At the r2SCAN+rVV10 level, rhombohedral Y₃In₃HfSe₈ (#166) shows a rms displacement at 298 K (Se, c) of 0.105 Å and a rms displacement at 298 K (Se, perpendicular to c) of 0.097 Å.

According to r2SCAN, MgAlF5·2H2O (Imma) has a rms displacement at 298 K (Mg, a) of 0.077 Å, a rms displacement at 298 K (Mg, b) of 0.084 Å, a rms displacement at 298 K (Mg, c) of 0.092 Å, a rms displacement at 298 K (Al, a) of 0.065 Å, a rms displacement at 298 K (Al, b) of 0.069 Å and a rms displacement at 298 K (Al, c) of 0.078 Å.